CCSD(T)//ωB97X-D3(BJ) run on the gas-phase dissociative ionization e⁻ + SnCl2(NMe3) → SnCl2 + NMe3⁺ + 2 e⁻ (remark: not checked against measurements) finished: thermochemical threshold at 0 K = 9.04 eV
r2SCAN+rVV10//rev-vdW-DF2 run on TiCl4* on Si-terminated C54-TiSi2(111) with 8.8 preadsorbed CH3* per nm², in-plane cell area 1.36 nm² (remark: the same calculation in rev-vdW-DF2 missed its lab check on clean surfaces; the surface itself rearranges; an adsorbed state may be short-lived; may include a further rebuilding of the surface) finished: adsorption energy E_ads (negative = bound) = -0.58 eV
DFT-r2SCAN run on monoclinic Ga2O3, Co_Ga center, gallium site having 6 oxygen neighbours, mean distance 2.00 Å, excess of spin-up over spin-down worth 0 μB at charge 0 and 1 μB at charge -1, charge -1 relaxed to a metastable form (remark: the spin is unsure; a lower electronic state was found; a real capture probably passes through an excited state; from an extrapolated curve; such barriers missed their lab check, and real ones can be far lower) finished: Marcus activation energy for electron capture by the defect in charge state 0 = 0.22 eV
DFT-r2SCAN run on AlN (P6_3mc), ordered substitutional alloy with Sn occupying 1/8 of the Al sites, wurtzite structure, neutral Al7SnN8 supercell, space group Cm, uniaxial tension along [0001], all other stress components relaxed (remark: the cell distorts with no load, and only one orientation of that was followed) finished: σ_true (tension, ε = 1%) = 3.10 GPa, σ_true (tension, ε = 2.5%) = 7.76 GPa, σ_true (tension, ε = 5%) = 15.2 GPa, σ_true (tension, ε = 7.5%) = 22.1 GPa, σ_true (tension, ε = 10%) = 27.6 GPa, σ_true (tension, ε = 11.2%) = 29.0 GPa
rev-vdW-DF2 run on α-cristobalite SiO2(101) surface with 4.9 single silanol groups per nm², band of the C-H stretch of CH bonded to two C and Hf (10 modes per cell) at the reacting site before the step O-Hf(C5H5)2Cl* + H2O → O-Hf(C5H5)2(OH)* + HCl (earlier: HfCp2Cl2 binds at O-H and loses Cl as HCl), in-plane cell area of 1.6 nm² (remark: not checked against measurements) finished: out-of-plane IR intensity per cell = 17 km/mol
ωB97M-V//ωB97X-D3(BJ) run on gas-phase dissociation TaCl3(OiPr)2 → TaCl3(OiPr) + OiPr (remark: not checked against measurements) finished: bond dissociation energy at 0 K = 4.28 eV
DFT-r2SCAN run on amorphous 3:2:1 indium-gallium-zinc oxide, O atom (neighbours Ga at 1.86 Å (which has 5 O), Zn at 1.88 Å (3 O), In at 2.05 Å (5 O); 3.65 Å from the defect) at an O vacancy holding one H (charge +1; as H on metal; the missing O was bonded to 1 Ga and 3 Zn; nearest metals Ga at 1.8 Å, Zn at 2.1 Å, Zn at 2.4 Å, Zn at 2.5 Å and In at 3.2 Å) (remark: not checked against measurements; a learned potential made the glass; without the cell's charged background, about 0.2 eV higher per unit of positive charge; with the core hole its sign may differ) finished: initial-state chemical shift of the O 1s binding energy from its mean in the defect-free film = 0.30 eV, initial-state O 1s core-level shift (CLS) from the same atom's binding energy in the pristine structure = 0.31 eV
r2SCAN on HSE06 geometries run on diamond cubic Si (Fd-3m), Se on Si's site next to interstitial Ni, charge +1, spin 1/2, about Cs symmetry, nucleus: Ni with 5 Si at 2.31 to 2.41 Å and 1 Se at 2.43 Å, part of the defect, 4.6 Å from the atom with the most spin (remark: probably depends on the cell's size) finished: integrated spin magnetization in the atom's Voronoi volume = 0.073 electrons
ωB97X-D3(BJ) run on gas-phase formation of Al(OH)3 and HF from Al(OH)2F and H2O by protonolysis finished: reaction entropy ΔSr (298 K, 1 bar) = -17.4 J/(mol K), ΣZPE(products) − ΣZPE(reactants) = -2.0 kJ/mol
B2GP-PLYP-D3(BJ)//ωB97X-D3(BJ) run on gas-phase dissociative ionization e⁻ + CrO2(OH)(OtBu) → CrO(OH)(OtBu)⁺ + O + 2 e⁻ (remark: not checked against measurements; the double hybrid and the other functionals disagree; spin-contaminated) finished: thermochemical threshold at 0 K = 15.30 eV
HSE06 on r2SCAN geometries run on amorphous In-Zn oxide (In:Zn = 1:3), O atom (bonded to 1 In and 3 Zn; 3.69 Å from the defect) at interstitial H (charge -1; as a hydroxyl; nearest metals Zn at 2.2 Å, Zn at 2.4 Å, Zn at 2.5 Å, Zn at 2.5 Å and Zn at 2.6 Å) (remark: such values missed their lab check; a learned potential made the glass; it may ionize in a larger cell; metals trap two of the electrons, and in HSE06 such forms are almost never as stable as charge +1) finished: nuclear quadrupole coupling constant C_Q of ¹⁷O = -1.03 MHz
PBEsol + non-self-consistent spin-orbit coupling on rescaled r2SCAN geometries run on hexagonal Re (P6_3/mmc), freestanding (10-11) thin film (t = 1.9 nm), 18-atomic-layer slab, Re termination on both sides, each cut 0.35 Å above the adjacent layer, 300 K, current ∥ [11-2-3] (remark: not checked against measurements) finished: ballistic conductance per unit width for a Fermi level shift of -0.2 eV = 15.0 G₀/nm, ballistic conductance per unit width for a Fermi level shift of -0.1 eV = 13.7 G₀/nm, ballistic conductance per unit width for a Fermi level shift of +0.1 eV = 11.0 G₀/nm, ballistic conductance per unit width for a Fermi level shift of +0.2 eV = 12.4 G₀/nm
LAK on r2SCAN geometries run on amorphous indium gallium oxide with an atomic In:Ga ratio of 1:5, O atom (bonded to 3 Ga; 2.80 Å from the defect) at an O vacancy (charge 0; the missing O was bonded to 3 Ga; nearest metals Ga at 1.5 Å, Ga at 1.7 Å, Ga at 1.9 Å, Ga at 3.6 Å and Ga at 3.6 Å) (remark: such values missed their lab check; a learned potential made the glass) finished: nuclear quadrupole coupling constant C_Q of ¹⁷O = 5.28 MHz
DD-PBE0 on HSE06 geometries run on zincite (ZnO), (Ag_Zn–F_O) defect complex, charge +1, spin 1/2, about Cs symmetry, nucleus: Zn with 4 O at 1.95 to 1.99 Å, 3.06 Å from the atom with the most spin, mean of 2 alike (remark: the isotropic part lacks core polarization) finished: ⁶⁷Zn isotropic hyperfine interaction A_iso = -5.92 MHz, axial hyperfine parameter b(⁶⁷Zn) (where A∥ = a + 2b) = 0.87 MHz
LAK on r2SCAN geometries run on amorphous In-Ga-Zn oxide (In:Ga:Zn = 4:1:1), In atom (bonded to 5 O; 3.03 Å from the defect) at interstitial H (charge -1; as a hydroxyl; nearest metals Zn at 2.3 Å, In at 2.6 Å, In at 2.6 Å, Zn at 2.9 Å and In at 3.0 Å) (remark: such values missed their lab check, which had only other elements; a learned potential made the glass; it may ionize in a larger cell; metals trap two of the electrons, and in HSE06 such forms are almost never as stable as charge +1) finished: ¹¹⁵In NQCC (C_Q) = 406 MHz
rev-vdW-DF2//r2SCAN+rVV10 run on hydroxylated monoclinic-phase HfO2 (-111), OH site density 2.3 per nm² terminal plus 2.3 per nm² bridging, reaction O-H* + Mn(EtCp)2 → O-Mn(EtCp)* + EtCpH (first ligand exchange), A = 1.31 nm² per surface cell (remark: not checked against measurements; the gas's spin state is unsure) finished: energy of the separated products relative to the separated reactants = -0.90 eV, reaction energy at the most stable site found, from separated reactants to separated products = -1.02 eV, energy of reaction from isolated reactants to adsorbed products, before any product desorbs = -1.26 eV
ωB97M-V/C-PCM//B3LYP-D4 run on the aqueous oxidation of the Si-Ge bond of SiH3-GeH3 (a cluster model of SiGe) by peracetic acid with HF, 3 further explicit waters, etchant at 1 mol/L, its parts already together, one-step oxidation (remark: this method missed its lab check) finished: free energy of the pre-reaction complex with respect to the isolated reactants at 25 °C = 34.3 kJ/mol, Gibbs energy of the transition state relative to the separated reactants (Si-O forms, Ge-O forms, Si-Ge breaks, O-O breaks and 2 H transfers, 25 °C) = 124.6 kJ/mol, ΔG(separated reactants → product complex) at 25 °C = -399.6 kJ/mol
rev-vdW-DF2 run on reaction 4 Ti(CH3)Cl3(g) + Al(CH3)3(g) → TiAl(s) + 3 TiCl4(g) + 7 CH3(g) (remark: this method missed its lab check, putting depositions too far uphill) finished: electronic energy change of the reaction, ΔE = 11.71 eV, reaction free energy ΔG(T = 200 °C, pi = 1 bar for each gas) = 8.19 eV, reaction free energy ΔG(T = 300 °C, pi = 1 bar for each gas) = 7.57 eV, reaction free energy ΔG(T = 400 °C, pi = 1 bar for each gas) = 6.96 eV
LAK ΔSCF on r2SCAN geometries run on amorphous 1:2:1 indium-gallium-zinc oxide, O atom (neighbours Ga at 1.84 Å (which has 4 O), Ga at 1.85 Å (4 O), Ga at 2.03 Å (5 O); 2.85 Å from the defect) at interstitial H (charge -1; as H on metal; nearest metals Ga at 1.5 Å, Ga at 2.6 Å, Ga at 2.8 Å, Ga at 3.4 Å and Zn at 3.4 Å) (remark: not checked against measurements; a learned potential made the glass; usually not the lowest form at this charge; includes a lasting rearrangement of the glass; without the cell's charged background, about 0.2 eV higher per unit of positive charge) finished: oxygen 1s core-level binding energy minus its mean value in the film without defects = 0.72 eV
PBEsol on HSE06 geometries run on θ-Al2O3, (N_O–V_Al) defect complex, charge -2, spin 1, on the Al site with 4 O at a mean 1.77 Å and the O site with 3 Al at a mean 1.83 Å, about Cs symmetry, nucleus: O with 4 Al at 1.80 to 2.03 Å, 2.68 Å from the atom with the most spin, mean of 2 alike finished: ¹⁷O A_iso = -3.64 MHz, axial component of the ¹⁷O hyperfine tensor, (A∥ − A_iso)/2 = -2.64 MHz, ¹⁷O NQCC = -0.90 MHz, integrated spin magnetization in the atom's Voronoi volume = 0.029 electrons
ωB97M(2) with measured sublimation enthalpies and rev-vdW-DF2's formation energy of the solid run on reaction Cu(hfac)(vtms)(g) + 2 Al(C2H5)3(g) → CuAl(s) + Al(C2H5)2(hfac)(g) + vtms(g) + 2 C2H4(g) + 2 C2H6(g), hfac: hexafluoroacetylacetonate, vtms: vinyltrimethylsilane, SiC5H12 (remark: the same calculation in ωB97M-V missed its lab check) finished: ΔrH(298 K) = -1.83 eV
DFT (LDA) run on α-PbO2-type TiO2 co-doped with 1 Pb on Ti sites and 2 F on O sites in 16 formula units, most stable configuration found, fully relaxed cell (remark: the same calculation in r2SCAN+rVV10 missed its lab check; the rutile cell can't hold a distortion that may lower it; the α-PbO2-type cell is partly reconstructed; these methods wrongly put other TiO2 phases below rutile; the α-PbO2-type cell's phonons weren't tested) finished: total energy with respect to the rutile phase = -35.3 meV per formula unit
r2SCAN+rVV10 run on Zr single atom + V_S(top) + V_S(bottom), nearest pair, in free-standing 1T-TiS2 monolayer, in its adsorbed configuration finished: QB(Zr) = 1.42 e, μ_Zr (Hirshfeld) = 0.11 μB, total magnetic moment = 4 μB, minimum Zr–S distance = 2.45 Å, minimum Zr–Ti distance = 2.84 Å
B3LYP-D4/C-PCM run on intermediate in the aqueous oxidation of the Si-Si bond of Si(SiH3)2F-SiH3 (a cluster model of silicon) by H2O2 with F⁻, 3 further explicit waters, etchant at 1 mol/L, its parts already together, multistep oxidation; at this point: adduct finished: distance between the central Si and the leaving Si = 2.358 Å, d(Si–O) of the new bond = 1.978 Å, angle between the newly bound group and the leaving group at the reaction center = 87 °
DFT-r2SCAN run on amorphous indium zinc oxide with an atomic In:Zn ratio of 1:1, O atom (bonded to 3 In and 1 Zn; 2.75 Å from the defect) at interstitial H (charge +1; as a hydroxyl; nearest metals In at 2.6 Å, In at 2.7 Å, In at 2.8 Å, Zn at 3.0 Å and In at 3.1 Å) (remark: such values missed their lab check; a learned potential made the glass) finished: nuclear quadrupole coupling constant C_Q of ¹⁷O = -3.26 MHz, asymmetry ηQ of the quadrupole coupling tensor = 0.68
ωB97M-V/SMD//B3LYP-D4 run on aqueous cleavage of the Si-O bond of Si(OH)3-OAs(OH)2 (a cluster model of arsenic-doped oxide) by HF with HCl, 1 M pre-complexed etchant, +3 explicit H2O, associative route (remark: this method missed its lab check) finished: Gibbs free energy barrier at 25 °C (largest rise from the reactants or any preceding minimum) = 42.8 kJ/mol, lg(k/s⁻¹) per bond from Eyring theory at 25 °C and c(preassociated etchant) = 1 mol/L = 5.3
ωB97X-D3(BJ) run on the transition state of the gas-phase protolysis W(NH2)Cl5 + NH3 → W(NH2)2Cl4 + HCl, singlet path finished: distance between the W and Cl atoms of the bond being broken = 3.44 Å, Mayer bond index of the breaking W···Cl bond = 0.27, distance between the H and N atoms of the bond being broken = 1.28 Å, Mayer bond index of the breaking H···N bond = 0.40, incipient W–N bond distance = 2.10 Å, Mayer bond order of the forming W-N bond = 0.85
DFT-r2SCAN run on amorphous 10:1:1 indium-gallium-zinc oxide, O atom (bonded to 3 In and 1 Zn; 2.68 Å from the defect) at interstitial H (charge -1; as H on metal; nearest metals In at 1.9 Å, In at 2.2 Å, Ga at 2.9 Å, Zn at 2.9 Å and In at 3.1 Å) (remark: not checked against measurements; a learned potential made the glass; usually not the lowest form at this charge; without the cell's charged background, about 0.2 eV higher per unit of positive charge; with the core hole its sign may differ) finished: initial-state chemical shift of the O 1s binding energy from its mean in the defect-free film = 0.43 eV, initial-state O 1s core-level shift (CLS) from the same atom's binding energy in the pristine structure = -0.07 eV
HISS run on missing In atom with 3 H atoms added, near the boundary of amorphous HfO2 on amorphous In2O3, at a depth of 3.0 Å in amorphous In2O3 from interface 1 (remark: one site in one model; includes a wider rearrangement of the stack; not checked against measurements) finished: Eb relative to 3 free H atoms (positive if bound), at fixed charge q = +3 = 13.44 eV, Eb relative to 3 free H atoms (positive if bound), at fixed charge q = +1 = 12.33 eV, Eb relative to 3 free H atoms (positive if bound), at fixed charge q = 0 = 13.23 eV, passivation energy gain relative to 3 free H atoms (positive = bound), for the Fermi level at EC in a-In2O3 = 11.51 eV
PBEsol + Landauer transport run on Ru-decorated Σ9 (221)[1-10] symmetric tilt grain boundary in fcc Ir, substitutional at Ir site, 2.25 solute atoms/nm² (remark: the same calculation in r2SCAN missed its lab check on pure metals' clean boundaries; may not be converged) finished: RA_doped − RA_clean = 0.021 fΩ m², specific resistance = 0.631 fΩ m², average reflection probability R = 55.5 %, Landauer G/A = 0.8795 ×10¹⁵ S/m²
optB86b-vdW on r2SCAN geometries run on Ru2Al3 (I4/mmm), Si migration by the vacancy mechanism, on Al's site, paired with a vacancy of Al (remark: the same calculation in r2SCAN missed its lab check) finished: Ea for diffusion at constant cv = 1.06 eV
r2SCAN-D4/SMD//B3LYP-D4 run on Si–N bond cleavage by aqueous HF2⁻ in the silicon nitride cluster model Si(OH)3-NH2, microsolvated by 4 extra waters, 1 mol/L etchant, associative route (remark: this method missed its lab check; the change with temperature is unreliable; ωB97M-V's Si-N barriers are far below those from measured etch rates) finished: log10(k_Eyring/s⁻¹) per bond at 80 °C with 1 mol/L etchant = 9.7